compound & space group & theory & hole conductivity effective mass (directional harmonic mean) [m₀] \\
\hline
K$_4$Ag$_2$AsBi & Amm2, no. 38 & TPSS & 1.563 \\